Computed values

Compound  System  Functional  Remark  Charge-state transition level (0/+) referenced to the VBM [eV]
a-Si33.33O66.67  Zr(Si) center, mean over sites  r²SCAN  the same calculation in HSE06 failed its lab check; a learned potential made the glass; only 2 of 6 sites gave a value  -0.31